Computed values

Formula, Symmetry, System, Method, Remark, Highest zone-center phonon frequency [cm⁻¹]
PdSe2Br2Cl4, P-1, 4 GPa, rVV10, without LO-TO splitting, 361